First-principles data

crystal; space group; system; expt.; method; remark; result
palladium telluride (Pd3Te8); R-3, rhombohedral; Pd-site Pt (Pt_Pd), substituted fraction x = 1/9; -; HSE06; -; density of electronic states g(E) within roughly 0.4 eV on either side of the Fermi level 0.417 states/eV per atom
ordered BeSe0.5Te0.5; I-42d, tetragonal; (110) face, 7.6 Å thick layer; -; PBEsol+D3; doubtful: it includes the strain energy of another functional's geometry; surface energy per unit area 0.73 J m-2
Ba4SbTe2Br; I4/mmm, tetragonal; (100) face, 10.3 Å thick layer; -; LDA; -; CBM depth below vacuum 2.80 eV
Chevrel-phase Mo3Se4; -; Se-site Te (Te_Se) (3-fold site), substituted fraction x = 1/16; -; r2SCAN+SOC; -; substitution energy 0.54 eV
Cs4IrSO3; Cm; -; -; HSE06; doubtful: it includes the strain energy of another functional's geometry; heat of formation -1.05 eV per atom
CrGe2F6; P-1, triclinic; 2D slab, 2L; -; HSE06; -; CBM depth below vacuum 1.75 eV
BaSn2Te3; Pmc21; -; -; HSE06; -; "theoretical max. energy gap near E_F 0.912 eV; theoretical HOMO-LUMO gap 0.912 eV"
Al2NP; R3m, rhombohedral; (11-20) face, 3.5 Å thick layer; -; PBEsol; -; surface energy per unit area 0.53 J m-2
ilmenite ZnSnO3; -; Zn-site Ge (Ge_Zn), substituted fraction x = 1/8; -; HSE06; -; "length of lattice vector a 5.319 Å; lattice parameter c 14.28 Å; average nearest-neighbor distance at the 6-coordinate dopant site 2.278 Å; change in cell volume per atom 2.147 %"
intermetallic Rh2CuAl; P4/mmm, tetragonal; -; -; vdW-DF2; -; density of electronic states g(E) within roughly 0.4 eV on either side of the Fermi level 0.825 states/eV per atom
SrY2F8; P4/mmm; O substituting for F, 1 in 24; -; r2SCAN; -; "total spin moment m_s of the cell 1 Bohr magnetons; maximum site-projected spin moment 0.897 Bohr magnetons"
bismuth niobium oxide (BiNbO4); I41/a, tetragonal; neutral antisite Nb on the Bi sublattice (Nb_Bi), relative to the pure elements, supercell of 24 atoms; -; TM; doubtful: it includes the strain energy of another functional's geometry; defect formation energy -0.71 eV
intermetallic CaNb2IrPt; Fmm2, orthorhombic; -; -; rev-vdW-DF2; doubtful: it includes the strain energy of another functional's geometry; mixing energy relative to CaNb2Ir2 and CaNb2Pt2 in the I4/mmm structure 3.824 meV/atom
ordered In0.5Ga0.5P; R-3m, rhombohedral; (11-20) face, 9.9 Å thick layer; -; WC; -; E_vac − E_VBM 4.69 eV
gadolinium vanadium oxide (GdVO4); I41/a, tetragonal; -; -; PBEsol; -; maximum site-projected spin moment 6.886 Bohr magnetons
ordered Ge0.6Si0.4; I-4m2, tetragonal; -; Ge0.6Si0.4 (alloy, amorphous): optical gap = 1.53 eV (film, hydrogenated (about 10 at.% H), E04 gap (absorption 10^4 cm-1), photothermal deflection spectroscopy); LDA; -; "theoretical max. energy gap near E_F 0.378 eV; theoretical HOMO-LUMO gap 0.378 eV"